{"compound": "hydroxylated m-HfO2(-111) slab with 2.3 singly coordinated and 2.3 bridge-bonded OH groups per nm² of surface", "system": "surface Hf atom (bonded to 6 O and H; 1.6 Å below the adsorbate-free surface's top heavy atom) beside intact adsorbed SiHMe3, 0.76 nm⁻² coverage", "method": "r²SCAN ΔSCF on r²SCAN+rVV10 geometries", "remark": "its lab check passed, but had no case like this; its calibration, in a metal, may not carry over; less sure for a transition metal in a compound", "Hf 4f7/2 core-level binding energy (CLBE, from the surface's pre-adsorption vacuum level, aligned to one measured peak) [eV]": 21.52}